DFT results

Crystal, Symmetry, Case, Functional, Remark, Result
tantalum nitride, "P-6m2, #187", "WC-type phase, under pure shear stress on (10-10) along [0001]", r2SCAN, -, strain energy at 1.4% shear strain 1.7 meV atom⁻¹; strain energy at 3.5% shear strain 10.3 meV atom⁻¹; strain energy at 7% shear strain 40.4 meV atom⁻¹; strain energy at 10.5% shear strain 87.9 meV atom⁻¹; strain energy at 12.2% shear strain 116.6 meV atom⁻¹; strain energy at 14% shear strain 147.6 meV atom⁻¹
aluminum nitride, "P63mc, #186", "ordered substitutional alloy with Cd occupying 1/8 of the Al sites, hexagonal wurtzite, P3m1-symmetric Al7CdN8 cell with no net charge, stretched along [0001], free of lateral and shear stress", r2SCAN, -, deformation energy ΔE at 13.8% strain in tension 176.2 meV atom⁻¹
silicon, "Fd-3m, #227", "uniaxial strain ⊥ (110), zero transverse strain", r2SCAN, -, deformation energy ΔE at 18% strain in tension 292.9 meV atom⁻¹; deformation energy ΔE at 21% strain in tension 376.0 meV atom⁻¹; deformation energy ΔE at 24% strain in tension 462.4 meV atom⁻¹; deformation energy ΔE at 27% strain in tension 550.1 meV atom⁻¹; deformation energy ΔE at 30% strain in tension 637.2 meV atom⁻¹; deformation energy ΔE at 33% strain in tension 722.4 meV atom⁻¹
purple plague, "Fm-3m, #225", "fluorite structure, uniaxial tension along [111], all other stress components relaxed", r2SCAN, -, deformation energy ΔE at 15% strain in tension 144.0 meV atom⁻¹; deformation energy ΔE at 17.5% strain in tension 185.9 meV atom⁻¹; deformation energy ΔE at 20% strain in tension 230.3 meV atom⁻¹; deformation energy ΔE at 22.5% strain in tension 275.4 meV atom⁻¹; deformation energy ΔE at 25% strain in tension 319.8 meV atom⁻¹; deformation energy ΔE at 27.5% strain in tension 362.0 meV atom⁻¹
molybdenum, "Im-3m, #229", "under uniaxial tension along [221], all other stress components relaxed", r2SCAN, -, deformation energy ΔE at 15% strain in tension 217.9 meV atom⁻¹; deformation energy ΔE at 17.5% strain in tension 280.1 meV atom⁻¹; deformation energy ΔE at 20% strain in tension 347.4 meV atom⁻¹
silicon carbide, "P63mc, #186", "4H phase, strain applied normal to the (10-10) plane with in-plane lattice vectors fixed", r2SCAN, -, deformation energy ΔE at 16.8% strain in tension 354.9 meV atom⁻¹; deformation energy ΔE at 18% strain in tension 396.6 meV atom⁻¹; deformation energy ΔE at 19.5% strain in tension 445.9 meV atom⁻¹; deformation energy ΔE at 21% strain in tension 491.8 meV atom⁻¹
gallium nitride, "P63mc, #186", "B4 structure, compression ∥ [10-10], uniaxial stress state", r2SCAN, -, strain energy at 12% compressive strain 154.5 meV atom⁻¹; strain energy at 14% compressive strain 206.9 meV atom⁻¹; strain energy at 16% compressive strain 264.0 meV atom⁻¹; strain energy at 17% compressive strain 292.3 meV atom⁻¹
zirconium diboride, "P6/mmm, #191", "AlB2-type phase, under pure shear stress on (11-22) along [-1-123]", r2SCAN, -, strain energy at 21% shear strain 252.4 meV atom⁻¹; strain energy at 24.5% shear strain 334.6 meV atom⁻¹; strain energy at 28% shear strain 424.2 meV atom⁻¹; strain energy at 31.5% shear strain 516.9 meV atom⁻¹; strain energy at 35% shear strain 610.4 meV atom⁻¹; strain energy at 38.5% shear strain 703.7 meV atom⁻¹
Si3N4, P63/m, "β-Si3N4-type structure, in tension along [2-1-10], other stresses relaxed", r2SCAN, -, deformation energy ΔE at 15% strain in tension 236.7 meV atom⁻¹; deformation energy ΔE at 17.5% strain in tension 314.6 meV atom⁻¹; deformation energy ΔE at 20% strain in tension 399.0 meV atom⁻¹; deformation energy ΔE at 21.6% strain in tension 455.2 meV atom⁻¹; deformation energy ΔE at 22.5% strain in tension 486.9 meV atom⁻¹; deformation energy ΔE at 23.1% strain in tension 494.7 meV atom⁻¹
indium phosphide, "F-43m, #216", "stretched equally in all directions within (111), thickness unconstrained", r2SCAN, -, strain energy E_s at biaxial strain ε = 0.8% 1.5 meV atom⁻¹; strain energy E_s at biaxial strain ε = 2% 9.1 meV atom⁻¹; strain energy E_s at biaxial strain ε = 4% 34.7 meV atom⁻¹; strain energy E_s at biaxial strain ε = 6% 74.6 meV atom⁻¹; strain energy E_s at biaxial strain ε = 8% 126.5 meV atom⁻¹; strain energy E_s at biaxial strain ε = 10% 188.2 meV atom⁻¹
GaP, F-43m, "in tension along [100], other stresses relaxed", r2SCAN, -, deformation energy ΔE at 30% strain in tension 570.8 meV atom⁻¹; deformation energy ΔE at 32.5% strain in tension 651.8 meV atom⁻¹; deformation energy ΔE at 35% strain in tension 732.7 meV atom⁻¹; deformation energy ΔE at 37.5% strain in tension 811.7 meV atom⁻¹
SiO2, P3121, "α-quartz structure, in uniaxial strain normal to (11-20), lateral lattice held", r2SCAN, -, deformation energy ΔE at 15.8% strain in tension 111.9 meV atom⁻¹; deformation energy ΔE at 16.5% strain in tension 125.2 meV atom⁻¹; deformation energy ΔE at 18% strain in tension 154.3 meV atom⁻¹; deformation energy ΔE at 21% strain in tension 222.1 meV atom⁻¹; deformation energy ΔE at 24% strain in tension 301.9 meV atom⁻¹; deformation energy ΔE at 27% strain in tension 391.9 meV atom⁻¹
cadmium telluride, "F-43m, #216", "under uniaxial tension along [100], all other stress components relaxed", r2SCAN, past the first instability in r2SCAN, deformation energy ΔE at 32.5% strain in tension 340.9 meV atom⁻¹; deformation energy ΔE at 35% strain in tension 394.3 meV atom⁻¹; deformation energy ΔE at 37.5% strain in tension 450.2 meV atom⁻¹; deformation energy ΔE at 40% strain in tension 507.9 meV atom⁻¹; deformation energy ΔE at 42.5% strain in tension 566.3 meV atom⁻¹; deformation energy ΔE at 45% strain in tension 623.8 meV atom⁻¹
tungsten, "Im-3m, #229", "uniaxial strain ⊥ (100), zero transverse strain", r2SCAN, past the first instability in r2SCAN, deformation energy ΔE at 18% strain in tension 585.4 meV atom⁻¹; deformation energy ΔE at 21% strain in tension 741.9 meV atom⁻¹; deformation energy ΔE at 24% strain in tension 905.3 meV atom⁻¹; deformation energy ΔE at 27% strain in tension 1073.3 meV atom⁻¹; deformation energy ΔE at 30% strain in tension 1243.6 meV atom⁻¹; deformation energy ΔE at 33% strain in tension 1413.1 meV atom⁻¹
CoSi2, Fm-3m, "fluorite-type structure, in uniaxial strain normal to (110), lateral lattice held", r2SCAN, -, deformation energy ΔE at 1.2% strain in tension 1.6 meV atom⁻¹; deformation energy ΔE at 3% strain in tension 10.5 meV atom⁻¹; deformation energy ΔE at 6% strain in tension 41.1 meV atom⁻¹; deformation energy ΔE at 9% strain in tension 88.5 meV atom⁻¹; deformation energy ΔE at 12% strain in tension 148.8 meV atom⁻¹
gallium arsenide, "F-43m, #216", "uniaxial strain ⊥ (100), zero transverse strain", r2SCAN, -, deformation energy ΔE at 36% strain in tension 711.6 meV atom⁻¹; deformation energy ΔE at 39% strain in tension 797.7 meV atom⁻¹; deformation energy ΔE at 42% strain in tension 882.2 meV atom⁻¹